Calculated properties

compound  space group  method  result
Ni3Zn  Pm-3m, No. 221  DFT (PBEsol)  volumetric mass density 9.206 g/cm3; mean distance to the closest neighbouring atom 2.488 Å; a-axis length 3.518 Å; Zn-site bond length averaged over the 12 nearest neighbours 2.488 Å
ordered Sn0.5Ge0.5Bi2S4  C2/m, No. 12  rev-vdW-DF2  volumetric mass density 6.081 g/cm3; mean distance to the closest neighbouring atom 2.748 Å; a-axis length 25.14 Å; b-axis lattice constant 4.016 Å; c-axis lattice parameter 6.976 Å; conventional unit cell angle β 95.42 deg